DFT results

CuAlGe(110) surface in F$\bar{4}$3m, no. 216 (6.1 Å film) was studied in DFT (LDA) (remark: doubtful: it includes the strain energy of another functional's geometry), where its surface energy per unit area equals 1.24 J m-2.
TiSi2-type RuAl$_{2}$(001) surface (11.0 Å film) was studied in PET-OMat-S+D3(BJ) (machine-learned potential), where its surface energy per unit area equals 2.19 J m-2.
AuAsTe(001) surface in P$\bar{1}$, no. 2 (12.1 Å film) was studied in rev-vdW-DF2 (remark: doubtful: it includes the strain energy of another functional's geometry), where its surface energy per unit area equals 0.36 J m-2.
HfPtGe(001) surface in Pnma, no. 62 (7.6 Å film) was studied in HISS+SOC, where its surface energy per unit area equals 2.28 J m-2.
The (11-20) surface of HfZr2N in R-3m (9.6 Å film) was studied in DFT-HSE06 (remark: doubtful: it includes the strain energy of another functional's geometry), where its surface energy per unit area equals 2.03 J m-2.
Rb$_{2}$LiAlF$_{6}$(11$\bar{2}$0) surface in P$\bar{3}$m1, no. 164 (5.9 Å film) was studied in r2SCAN+SOC (remark: doubtful: it includes the strain energy of another functional's geometry), where its surface energy per unit area equals 0.30 J m-2.
Mg$_{3}$RhCu$_{2}$(110) surface in P4/mmm, no. 123 (4.4 Å film) was studied in rev-vdW-DF2 (remark: doubtful: it includes the strain energy of another functional's geometry), where its surface energy per unit area equals 1.12 J m-2.
Within DFT (LDA), the (110) surface of Mg4In2N in I41/amd (4.6 Å film) (remark: doubtful: it includes the strain energy of another functional's geometry) is found to have a surface energy per unit area of 1.01 J m-2.
Within PET-OMat-S (machine-learned potential), Sr$_{2}$CeO$_{4}$(010) surface in Pbam, no. 55 (5.1 Å film) is found to have a surface energy per unit area of 0.81 J m-2.
Within optPBE-vdW, MgZn$_{2}$SSe$_{2}$(11$\bar{2}$0) surface in P3m1, no. 156 (4.0 Å film) (remark: doubtful: it includes the strain energy of another functional's geometry) is found to have a surface energy per unit area of 0.43 J m-2.
Within DFT (LDA), the (101) surface of ScPd5Zn4 in P4/mmm (9.3 Å film) (remark: doubtful: it includes the strain energy of another functional's geometry) is found to have a surface energy per unit area of 2.01 J m-2.
Within DFT-r2SCAN, the (110) surface of TiNb2CN2 in I4/mmm (6.5 Å film) is found to have a surface energy per unit area of 1.64 J m-2.